Simulation summary

According to DFT-PBEsol, C15 TaV2 in Fd-3m, no. 227 (under biaxial strain of +3% in the (001) plane) has a phonon-limited resistivity at 300 K of 82.5 μΩ cm. At the DFT-PBEsol level, rhombohedral AlBN2 in R3m, no. 160 (under biaxial strain of -2% in the (11-20) plane) shows a volume of 8.0 Å³/atom.